First-principles data

DFT (PBE) predicts that In2GaAl2P5 in Cm (-3% biaxial strain in the (010) plane) has a lattice constant a of 12.90 Å, a lattice constant b of 4.099 Å, a lattice constant c of 9.547 Å, a density of 3.835 g/cm³, a mean distance to the nearest neighbour of 2.381 Å and a shortest distance from P to its first shell of neighbours of 2.334 Å.
PBE+D2 gives V2CN in P4/mmm (-2.4% equibiaxial strain in (110), other strain components zero) a density of states within about 0.2 eV of the Fermi level of 0.611 states/eV per atom, a mean Fermi velocity of 4.828 10⁵ m/s, an energy relative to the unstrained cell of 26.77 meV/atom and a mean in-plane stress, positive in tension of -21.74 GPa.
SevenNet-0 (machine-learned potential) gives LuPrSn6 in P4/mmm (remark: without LO-TO splitting) a highest zone-center phonon frequency of 80 cm⁻¹.
PBE+D3(BJ) gives a two-dimensional structure of Sn3MgO4 (in-plane strain: +1.5%, biaxial) (remark: doubtful) an ionization potential of 4.7 eV.
HSE06@PBE predicts that CsRbSr2Cl6 in Amm2 (-1% (001) biaxial strain) has a calculated band gap of 6.6 eV.
DFT-LDA gives PtPdSi2 in Pmn21 (under uniaxial strain of -3% in the [100] direction) a density of states within about 0.2 eV of the Fermi level of 0.239 states/eV per atom, an energy relative to the unstrained cell of 5.661 meV/atom and a uniaxial stress, positive in tension of -3.862 GPa.
DFT (PBE) predicts that ZrSi2N4 in Pm has a calculated band gap of 2.2 eV.
BLYP predicts that AgCuAl2 in P-6m2 (+3% biaxial strain in the (10-10) plane) has a density of states within about 0.2 eV of the Fermi level of 0.267 states/eV per atom and a mean Fermi velocity of 8.711 10⁵ m/s.